{"formula": "amorphous oxide with a metal composition of In:Ga:Zn = 10:1:1", "case": "In atom (bonded to 6 O; to 5 O without the defect; 3.74 Å from the defect) at an O vacancy (charge +2; the missing O was bonded to 4 In; nearest metals In at 2.1 Å, In at 2.3 Å, In at 2.7 Å, In at 2.9 Å and In at 3.2 Å)", "xc": "DFT (r2SCAN)", "remark": "not checked against measurements; a learned potential made the glass; without the cell's charged background, about 0.2 eV higher per unit of positive charge; with the core hole its sign may differ", "initial-state In 1s binding energy relative to the average for indium in the defect-free film [eV]": 0.01, "initial-state In 1s core-level binding energy shift relative to the same atom in the defect-free structure [eV]": -0.30}
{"formula": "ZrO₂ + 18.8 at.% Lu (cation basis), orthorhombic Pbca, antipolar, with 4.69% of O sites empty to balance the dopant charge", "case": "unstressed, disorder represented by a single Zr₂₆Lu₆O₆₁ quasirandom cell", "xc": "HSE06 on r2SCAN+rVV10 geometries", "remark": "not checked against measurements; a more distorted form of the stress-free antipolar phase is lower", "theoretical energy band gap (counting any defect levels) [eV]": 5.16}